Computed values

- Pt3TeO2Se3 (Cm, No. 8): r²SCAN+rVV10 average bond length from O to its 3 closest atoms 2.159 Å